First-principles data

crystal & system & functional & remark & binary-collision lower limit on the He ion energy needed for the threshold recoil [eV] & binary-collision lower limit on the Ne ion energy needed for the threshold recoil [eV] & binary-collision lower limit on the Ar ion energy needed for the threshold recoil [eV] & binary-collision lower limit on the Kr ion energy needed for the threshold recoil [eV] & binary-collision lower limit on the Xe ion energy needed for the threshold recoil [eV] & minimum electron kinetic energy needed to reach the recoil threshold [keV] \\
\hline
initially clean Al(110) with 1.1 Cl atoms added per nm² & recoil ejection of Cl from the surface, outermost Cl coordinated to 1 Al of the surface, kicked straight out along the normal, lateral cell area 0.90 nm², 0 K & r²SCAN molecular dynamics & this method missed its lab check on differences between elements' cohesive energies; the fragment may still share charge with the slab where its flight was stopped; from the kinematics of one elastic head-on hit from behind, so not a sputtering threshold & 13.3 & 5.24 & 4.86 & 5.80 & 7.23 & 73.0 \\
initially clean Ru(0001) with 5.3 O atoms added per nm² & recoil ejection of O from the surface, outermost O atom with 3 O-Ru bonds to the surface, recoil along the outward surface normal, 0.76 nm² cell, 0 K & r²SCAN molecular dynamics & this method missed its lab check on differences between elements' cohesive energies; from the kinematics of one elastic head-on hit from behind, so not a sputtering threshold & 8.61 & 5.59 & 6.75 & 10.2 & 14.2 & 38.7 \\
rearranged form of amorphous Al2O3 with F & recoil ejection of F from the surface, kick along the outward normal to the F atom, which has 2 F-Al bonds to the surface and lies 1.58 Å below the highest atom, 1.11 nm² cell at 0 K & r²SCAN molecular dynamics & not checked against measurements; a learned potential made the glass; from the kinematics of one elastic head-on hit from behind, so not a sputtering threshold & 15.9 & 9.13 & 10.4 & 15.1 & 20.6 & 73.6 \\
bare 4H-SiC(11-20) & recoil ejection of C from the surface, kick along the outward normal to the C atom, which has 4 C-Si bonds to the surface and lies 1.56 Å below the highest atom, 1.07 nm² cell at 0 K & r²SCAN molecular dynamics & not checked against measurements; it probably has to squeeze past another atom; a weaker kick sends it skimming sideways, and might free it in the end; from the kinematics of one elastic head-on hit from behind, so not a sputtering threshold & 23.1 & 18.5 & 24.3 & 39.5 & 56.3 & 87.3 \\